Calculated properties

| Compound | Space group | Theory | Result |
|---|---|---|---|
| F10OSb2Tl2 | No. 13 | r²SCAN | average QTAIM atomic volume of Tl 29.5 Å^3; average QTAIM atomic volume of Sb 8.3 Å^3; average QTAIM atomic volume of O 15.0 Å^3; average QTAIM atomic volume of F 15.2 Å^3 |
| Hf2YZn9 | No. 166 | r²SCAN | average QTAIM atomic volume of Y 16.2 Å^3; average QTAIM atomic volume of Hf 16.9 Å^3; average QTAIM atomic volume of Zn 16.1 Å^3 |
| Sr12Zn5In | Immm | r²SCAN | average QTAIM atomic volume of Sr 30.3 Å^3; average QTAIM atomic volume of Zn 50.1 Å^3; average QTAIM atomic volume of In 77.4 Å^3 |
| CuMnTeO6 | Pc | r2SCAN+U | average QTAIM atomic volume of Cu 8.2 Å^3; average QTAIM atomic volume of Mn 6.8 Å^3; average QTAIM atomic volume of Te 8.6 Å^3; average QTAIM atomic volume of O 11.6 Å^3 |
| CuSb2Ti5 | No. 140 | r²SCAN | average QTAIM atomic volume of Ti 12.7 Å^3; average QTAIM atomic volume of Cu 18.8 Å^3; average QTAIM atomic volume of Sb 28.4 Å^3 |
| CoGeLa2O6 | No. 148 | r2SCAN+U | average QTAIM atomic volume of La 17.4 Å^3; average QTAIM atomic volume of Co 8.5 Å^3; average QTAIM atomic volume of Ge 5.9 Å^3; average QTAIM atomic volume of O 11.7 Å^3 |
| CaIn6La5 | No. 65 | r²SCAN | average QTAIM atomic volume of Ca 15.7 Å^3; average QTAIM atomic volume of La 26.5 Å^3; average QTAIM atomic volume of In 36.5 Å^3 |
| Np2Sb | P63/mmc | r²SCAN | average QTAIM atomic volume of Np 19.6 Å^3; average QTAIM atomic volume of Sb 26.8 Å^3 |
| AgCl5RbSc | No. 15 | r2SCAN+rVV10 | average QTAIM atomic volume of Rb 27.9 Å^3; average QTAIM atomic volume of Ag 24.1 Å^3; average QTAIM atomic volume of Sc 9.6 Å^3; average QTAIM atomic volume of Cl 31.5 Å^3 |
| Al3Pt | No. 11 | r²SCAN | average QTAIM atomic volume of Pt 36.5 Å^3; average QTAIM atomic volume of Al 9.6 Å^3 |
| TiNbSb | I4/mmm | r²SCAN | average QTAIM atomic volume of Ti 12.5 Å^3; average QTAIM atomic volume of Nb 17.3 Å^3; average QTAIM atomic volume of Sb 29.1 Å^3 |
| HfPd2Zn | No. 123 | r²SCAN | average QTAIM atomic volume of Hf 13.0 Å^3; average QTAIM atomic volume of Pd 19.4 Å^3; average QTAIM atomic volume of Zn 13.0 Å^3 |
| β-Li3N | - | r²SCAN | average QTAIM atomic volume of Li 3.1 Å^3; average QTAIM atomic volume of N 24.3 Å^3 |
| CmB3O6 | No. 15 | r²SCAN | mean Bader volume per curium atom 16.2 Å^3; average QTAIM atomic volume of B 1.4 Å^3; average QTAIM atomic volume of O 13.4 Å^3 |
| CaPt4Si2 | No. 136 | r²SCAN | average QTAIM atomic volume of Ca 12.3 Å^3; average QTAIM atomic volume of Pt 20.2 Å^3; average QTAIM atomic volume of Si 10.8 Å^3 |
| Ag3AsSe4 | No. 215 | r2SCAN+rVV10 | average QTAIM atomic volume of Ag 23.5 Å^3; average QTAIM atomic volume of As 19.0 Å^3; average QTAIM atomic volume of Se 29.0 Å^3 |